Computed values

- fluorite CaF2, La at the Ca position neighboring La at the Ca position: HSE06 hybrid DFT (remark: the host may rearrange around La_Ca–La_Ca(-1); the host may rearrange around La_Ca(-1)) binding energy (positive if they attract) (La_Ca(-1) + La_Ca(0) → La_Ca–La_Ca(-1)) 1.24 eV